Simulation summary

formula; case; functional; remark; W 4f7/2 core-level binding energy (CLBE, Fermi-level reference, aligned to one measured peak) [eV]; W 4f7/2 binding energy shift relative to the substrate peak [eV]
adsorbate-free W (110) facet; "surface W atom (bonded to 10 W, and to 2 C of the adsorbate; 0.1 Å above the adsorbate-free surface's top heavy atom; one of 2 alike) beside the adsorbed product of the step RuCp2 → Ru(C5H5)* + C5H5*, surface concentration Γ = 0.88 nm⁻²"; PBEsol ΔSCF on r2SCAN+rVV10 geometries; "its lab check passed, but had no case like this; the product may have lower forms"; 31.29; -0.10